First-principles data

Crystal	Space group	System	Theory	Result
Sn2Ag4Sr	No. 136	119Sn Mössbauer spectrum	r²SCAN	δ(Sn) relative to CaSnO3 or SnO2 1.98 mm/s; Mössbauer quadrupole splitting of tin 0.83 mm/s; EFG tensor eigenvalue V_zz for Sn -9.21 ×10²¹ V/m²; asymmetry parameter of the electric field gradient at Sn 0.75
SnGa2MgO6	No. 146	119Sn Mössbauer spectrum	r²SCAN	δ(Sn) relative to CaSnO3 or SnO2 0.19 mm/s; Mössbauer quadrupole splitting of tin -0.31 mm/s; EFG tensor eigenvalue V_zz for Sn 3.76 ×10²¹ V/m²; asymmetry parameter of the electric field gradient at Sn 0.00
BaSn2Bi	Cmcm	119Sn Mössbauer spectrum	r²SCAN+rVV10	δ(Sn) relative to CaSnO3 or SnO2 2.43 mm/s; Mössbauer quadrupole splitting of tin -0.58 mm/s; EFG tensor eigenvalue V_zz for Sn 6.73 ×10²¹ V/m²; asymmetry parameter of the electric field gradient at Sn 0.50
SnInF3	No. 11	119Sn Mössbauer spectrum	r²SCAN+rVV10	δ(Sn) relative to CaSnO3 or SnO2 3.13 mm/s; Mössbauer quadrupole splitting of tin 2.05 mm/s; EFG tensor eigenvalue V_zz for Sn -24.7 ×10²¹ V/m²; asymmetry parameter of the electric field gradient at Sn 0.03
Au4Sn2GeBi	I4/mmm	119Sn Mössbauer spectrum	r²SCAN	δ(Sn) relative to CaSnO3 or SnO2 2.42 mm/s; Mössbauer quadrupole splitting of tin 0.21 mm/s; EFG tensor eigenvalue V_zz for Sn -2.57 ×10²¹ V/m²; asymmetry parameter of the electric field gradient at Sn 0.00
Sn2PdCl6	No. 14	119Sn Mössbauer spectrum	r²SCAN+rVV10	δ(Sn) relative to CaSnO3 or SnO2 4.09 mm/s; Mössbauer quadrupole splitting of tin 0.74 mm/s; EFG tensor eigenvalue V_zz for Sn -8.88 ×10²¹ V/m²; asymmetry parameter of the electric field gradient at Sn 0.15
SnAu6Mg2	No. 12	119Sn Mössbauer spectrum	r²SCAN	δ(Sn) relative to CaSnO3 or SnO2 2.17 mm/s; Mössbauer quadrupole splitting of tin -0.65 mm/s; EFG tensor eigenvalue V_zz for Sn 7.50 ×10²¹ V/m²; asymmetry parameter of the electric field gradient at Sn 0.53
SnZnCu2Se3S	No. 8	119Sn Mössbauer spectrum	r²SCAN	δ(Sn) relative to CaSnO3 or SnO2 1.85 mm/s; Mössbauer quadrupole splitting of tin -0.17 mm/s; EFG tensor eigenvalue V_zz for Sn 1.87 ×10²¹ V/m²; asymmetry parameter of the electric field gradient at Sn 0.70
Sn2CuNi9	No. 123	119Sn Mössbauer spectrum	r²SCAN	δ(Sn) relative to CaSnO3 or SnO2 1.36 mm/s; Mössbauer quadrupole splitting of tin 0.00 mm/s
SnSc6S4	No. 63	119Sn Mössbauer spectrum	r²SCAN	δ(Sn) relative to CaSnO3 or SnO2 1.83 mm/s; Mössbauer quadrupole splitting of tin 0.55 mm/s; EFG tensor eigenvalue V_zz for Sn -5.94 ×10²¹ V/m²; asymmetry parameter of the electric field gradient at Sn 0.84
SnIn3Ti12	No. 47	119Sn Mössbauer spectrum	r²SCAN	δ(Sn) relative to CaSnO3 or SnO2 1.50 mm/s; Mössbauer quadrupole splitting of tin 0.01 mm/s; EFG tensor eigenvalue V_zz for Sn -0.161 ×10²¹ V/m²; asymmetry parameter of the electric field gradient at Sn 0.83
SnAs4S7	No. 11	119Sn Mössbauer spectrum	r²SCAN+rVV10	δ(Sn) relative to CaSnO3 or SnO2 3.47 mm/s; Mössbauer quadrupole splitting of tin 0.61 mm/s; EFG tensor eigenvalue V_zz for Sn -7.37 ×10²¹ V/m²; asymmetry parameter of the electric field gradient at Sn 0.03
BaPtSn2	Cmcm	119Sn Mössbauer spectrum	r²SCAN	δ(Sn) relative to CaSnO3 or SnO2 2.04 mm/s; Mössbauer quadrupole splitting of tin -0.59 mm/s; EFG tensor eigenvalue V_zz for Sn 7.01 ×10²¹ V/m²; asymmetry parameter of the electric field gradient at Sn 0.29
LaYPd4Sn2	P-6m2	119Sn Mössbauer spectrum	r²SCAN	δ(Sn) relative to CaSnO3 or SnO2 1.66 mm/s; Mössbauer quadrupole splitting of tin -1.18 mm/s; EFG tensor eigenvalue V_zz for Sn 14.2 ×10²¹ V/m²; asymmetry parameter of the electric field gradient at Sn 0.00
RuSnMnO6	No. 102	119Sn Mössbauer spectrum	r²SCAN	δ(Sn) relative to CaSnO3 or SnO2 0.20 mm/s; Mössbauer quadrupole splitting of tin 0.50 mm/s; EFG tensor eigenvalue V_zz for Sn 5.20 ×10²¹ V/m²; asymmetry parameter of the electric field gradient at Sn 0.99
Sn2In6Ba	No. 123	119Sn Mössbauer spectrum	r²SCAN	δ(Sn) relative to CaSnO3 or SnO2 2.34 mm/s; Mössbauer quadrupole splitting of tin -0.97 mm/s; EFG tensor eigenvalue V_zz for Sn 11.7 ×10²¹ V/m²; asymmetry parameter of the electric field gradient at Sn 0.00